Calculated properties

Formula & Symmetry & Case & Method & Remark & Result \\
\hline
Ni$_2$Si & Pmmn, no. 59 & neutral Si-on-Ni antisite defect (SiNi) (13-fold site), 36-atom cell, Si-rich & DFT-PBEsol & - & E$_f$ 0.65 eV \\
CrB$_4$ & Immm, no. 71 & - & rSCAN & - & mean density of states in a window of roughly ±0.4 eV centred on E$_F$ 0.128 states/eV per atom \\
Ca$_3$Ir$_2$Ga & R-3c, no. 167 & Si dopant on a Ga site (SiGa), 1 in 4 & hybrid DFT (HSE06) & - & mean density of states in a window of roughly ±0.4 eV centred on E$_F$ 0.435 states/eV per atom \\
SrAgAl2Si & Imm2 & - & vdW-DF-C09 & - & mean density of states in a window of roughly ±0.2 eV centred on E$_F$ 0.221 states/eV per atom \\
BaPd$_2$S$_4$ & P2$_1$/m, no. 11 & - & hybrid DFT (HSE06) & - & lattice parameter a 6.707 Å; b-axis length 6.825 Å; lattice parameter c 7.287 Å \\
Mg2FeCu7In2 & Pm & far pair & DFT (LDA) & - & mean density of states in a window of roughly ±0.4 eV centred on E$_F$ 0.609 states/eV per atom; near-E$_F$ spin polarization -28.78 %; total spin moment m$_s$ of the cell 4.504 Bohr magnetons; maximum atom-resolved spin moment 2.242 Bohr magnetons \\
Ni₂PdIrSi₂ & #99 & - & OFR2 & - & average volume per atom 12.3 Å³/atom \\
NiCu$_2$Sn$_4$(0 1 0) slab & C2/m, no. 12 & 10.3 Å film & HSE12 & doubtful: it includes the strain energy of another functional's geometry & surface energy σ 0.88 J m⁻² \\
AgCu$_2$I$_4$ & I-4, no. 82 & neutral vacant Cu site (VCu) (site 2 of 2), 35-atom cell & DFT (r2SCAN) & - & mean density of states in a window of roughly ±0.4 eV centred on E$_F$ 0.854 states/eV per atom \\
NbRu2In & Fm-3m & - & DFT-PBEsol & - & average volume per atom 15.7 Å³/atom \\
CsZn4P3 & P4/mmm & Ba substituting for Cs, 1 in 4 & SevenNet-l3i5 (machine-learned potential) & - & substitutional energy -1.06 eV \\
MgCu$_2$In & Fm-3m, no. 225 & - & DFT-PBEsol & - & elastic constant C$_{44}$ 74.14 GPa; VRH Poisson's ratio 0.321 \\
UCo$_3$ & R-3m, no. 166 & Nb dopant on a U site (NbU) (20-fold site), 11.1% Nb & DFT (r2SCAN) & - & lattice parameter a 4.713 Å; lattice parameter c 23.80 Å; average nearest-neighbor distance at the 20-coordinate dopant site 2.970 Å; relative change in volume per atom -0.902 % \\
Ti6Ir7Al16 & Fm-3m & Na substituting for Ti, 1 in 6 & DFT (r2SCAN) & - & lattice parameter a 12.13 Å; average nearest-neighbor distance at the 16-coordinate dopant site 3.129 Å; relative change in volume per atom 1.182 % \\
VSn(0 0 1) slab & I4/mmm, no. 139 & 22.3 Å film & rSCAN & - & mean density of states in a window of roughly ±0.2 eV centred on E$_F$ 0.638 states/eV per atom \\
Ca$_3$PdGa$_3$Ge$_2$ & P-62m, no. 189 & - & MACE-MPA-0 (machine-learned potential) & - & lowest optical phonon frequency at Γ (imaginary shown as negative) 76.31 cm⁻¹ \\
SrCa$_2$Ir & Cmcm, no. 63 & - & r2SCAN+SOC & doubtful: it includes the strain energy of another functional's geometry & enthalpy of formation -0.24 eV per atom \\
Sn3Pb5S2Se4Te2 & I4/mmm & - & PET-MAD-S 1.6 (machine-learned potential) & - & average volume per atom 29.6 Å³/atom \\
TaCo$_8$(1 1 0) slab & I4/mmm, no. 139 & 10.6 Å film & r2SCAN+rVV10 & - & mean density of states in a window of roughly ±0.2 eV centred on E$_F$ 0.686 states/eV per atom; near-E$_F$ spin polarization -41.17 %; maximum atom-resolved spin moment 1.834 Bohr magnetons \\
AuTlSb & Pna21 & neutral Tl-on-Sb antisite (site 2 of 2), 24-atom cell & DFT-PBEsol & - & mean density of states in a window of roughly ±0.4 eV centred on E$_F$ 0.359 states/eV per atom \\
Sr$_4$SiGeO$_8$ & F222, no. 22 & - & DFT-PBEsol & doubtful & hole effective mass (harmonic mean over directions) 2.171 m0 \\
Ni$_3$GeS$_4$ & I-42m, no. 121 & - & rev-vdW-DF2 & - & mean density of states in a window of roughly ±0.4 eV centred on E$_F$ 0.750 states/eV per atom \\
SrPd$_4$Bi$_2$ & I4/mcm, no. 140 & - & r2SCAN+SOC & doubtful: it includes the strain energy of another functional's geometry & enthalpy of formation -0.45 eV per atom \\
Mn$_2$Ga$_2$AlIn & Amm2, no. 38 & - & DFT-PBEsol & - & net magnetic moment μ 0.46 μB/atom \\
Nb$_3$MoWAl & Cm, no. 8 & - & DFT (r2SCAN) & - & average volume per atom 16.9 Å³/atom \\
Ru$_2$O$_5$(0 0 1) slab & C2/m, no. 12 & 9.7 Å film & WC & - & work function Φ 6.29 eV \\
Sb$_2$AsS$_2$ & C2/m, no. 12 & Cr dopant on a Sb site (CrSb) (3-fold site), 1 in 12 & DFT-PBEsol & doubtful: it includes the strain energy of another functional's geometry & substitutional energy 0.59 eV \\
LuIrSn(10-10) slab & P-62m, no. 189 & 19.3 Å film & DFT-PBEsol & - & calculated band-gap energy 0.00 eV \\
Ta2VFe3 & P63/mmc & - & DFT-PBEsol & - & average volume per atom 12.9 Å³/atom \\
Pd$_2$Cu$_7$(11-20) slab & P-31m, no. 162 & 9.0 Å film & hybrid DFT (HSE06) & - & mean density of states in a window of roughly ±0.2 eV centred on E$_F$ 0.233 states/eV per atom \\
ZrTaIr$_2$(1 1 0) slab & P4/mmm, no. 123 & 10.5 Å film & DFT-PBEsol & - & calculated band-gap energy 0.00 eV \\
In$_4$N$_3$As(11-20) slab & P3m1, no. 156 & 3.7 Å film & r2SCAN+D3(BJ)-ATM & - & VBM depth below vacuum 5.47 eV \\